First-principles data

* an O vacancy with added F near the interface of amorphous La2O3 on amorphous SiO2, 1.8 Å into the amorphous La2O3 from interface 1: r²SCAN (remark: one site in one model; a lower electronic state wasn't relaxed; not checked against measurements) energy released on binding a free F atom, with the defect in charge state 0 both before and after 7.47 eV, dissociation energy for release of a free F atom, EF = E_CBM of a-La2O3 7.63 eV
* near-interface V_O–F defect in an a-Al2O3/ML MoS2 stack, 1.5 Å into the amorphous Al2O3 from interface 1: r²SCAN+rVV10 (remark: one site in one model; includes a wider rearrangement of the stack; a lower structure may be missing; not checked against measurements) binding energy (positive if bound) relative to a free F atom, Fermi level at the VBM of monolayer MoS2 4.51 eV, binding energy relative to a free F atom, positive if bound, Fermi level at the gap center of 1L MoS2 5.37 eV, Eb (>0 bound, free F atom reference) with EF at the CBM of ML MoS2 6.24 eV
* In-site Al with added F close to the a-HfO2/a-In2O3 interface, 3.0 Å into the amorphous In2O3 from interface 1: r²SCAN (remark: one site in one model; includes a wider rearrangement of the stack; not checked against measurements) detachment energy of fluorine as a free atom when the Fermi level lies at midgap of amorphous In2O3 3.50 eV, dissociation energy for release of a free F atom, EF = E_CBM of a-In2O3 4.41 eV
* F-decorated V_O near the interface between Al2O3 and GaN(0001), 1.1 Å into the amorphous Al2O3 from interface 2, the N face, (000-1), of GaN against Al2O3: HSE06 (remark: one site in one model; the defect moves or rebonds away from this site; not checked against measurements) binding energy relative to an isolated F atom with the Fermi level at midgap of GaN (positive = bound) 6.71 eV, F removal energy referenced to the free atom at EF = Ev + Eg of GaN (positive if bound) 5.11 eV
* oxygen-vacancy–fluorine complex near the interface of an amorphous Hf0.5Zr0.5O2 film on amorphous SiO2, 0.3 Å into the amorphous Hf0.5Zr0.5O2 from interface 1: r²SCAN (remark: one site in one model; includes a wider rearrangement of the stack; its depth differs with its charge; not checked against measurements) dissociation energy for release of a free F atom, EF = E_CBM of a-Hf0.5Zr0.5O2 6.67 eV
* nitrogen dangling bond with three Ga neighbours plus an added F atom, near the interface of a HfO2 on GaN(0001) stack, 1.2 Å into the GaN from interface 2, the N face, (000-1), of GaN against HfO2: r²SCAN (remark: one site in one model; the site was built around H, so may be tight; a lower structure may be missing; the passivant doesn't stay bonded at the defect; the defect moves or rebonds away from this site; its depth differs with its charge; not checked against measurements) binding energy relative to an isolated F atom with the Fermi level at midgap of GaN (positive = bound) 3.40 eV, F removal energy referenced to the free atom at EF = Ev + Eg of GaN (positive if bound) 4.58 eV
* a Ge dangling bond (backed by two Si and one Ge) with added F near the interface of SiO2 on relaxed Si0.5Ge0.5(001), 0.9 Å into the Si0.5Ge0.5 from interface 1: r²SCAN (remark: one site in one model; the site was built around H, so may be tight; a lower structure may be missing; not checked against measurements) energy released on binding a free F atom, with the defect in charge state 0 both before and after 5.02 eV, energy gain upon attaching an isolated fluorine atom with the electron chemical potential at the VBM of Si0.5Ge0.5 5.02 eV, binding energy relative to an isolated F atom with the Fermi level at midgap of Si0.5Ge0.5 (positive = bound) 4.81 eV, F removal energy referenced to the free atom at EF = Ev + Eg of Si0.5Ge0.5 (positive if bound) 4.51 eV
* oxygen-vacancy–fluorine complex near the interface of an amorphous HfO2 film on amorphous SiO2, 2.7 Å into the amorphous HfO2 from interface 1: HISS (remark: one site in one model; includes a wider rearrangement of the stack; not checked against measurements) dissociation energy for release of a free F atom, EF = E_CBM of a-HfO2 7.28 eV